Q: What does HSE06 hybrid DFT give for Rb2S3Si [C2/m]?
A: The formation enthalpy is -1.2 eV per atom.

Q: What does Boltzmann equation in r²SCAN, with P's mass set to 74.9 give for CdMgP4Si2 [I-4] (temperature: 300, mass of: P, mass: 74.9)?
A: The orientation-averaged phonon thermal conductivity at 300 K from the Boltzmann transport equation using r²SCAN and a modified mass for one element is 13.40 W m⁻¹ K⁻¹, the largest eigenvalue of κ_lat (r2SCAN, phonon BTE, T = 300 K, one element's mass altered) is 13.70 W m⁻¹ K⁻¹, the smallest principal component of the lattice thermal conductivity tensor at 300 K from the Boltzmann transport equation with r²SCAN and a modified mass for one element is 12.78 W m⁻¹ K⁻¹, the r2SCAN-BTE phonon thermal conductivity anisotropy factor (highest/lowest direction) at 300 K after changing the atomic mass of one element is 1.07, the r2SCAN BTE isotope-pure κph at T = 300 K, averaged over directions, with one element assigned a different mass is 13.67 W m⁻¹ K⁻¹ and the mean fractional linewidth ⟨Γ/ω⟩ at T = 300 K from the phonon BTE (r2SCAN, one element assigned a different mass) is 0.63 %.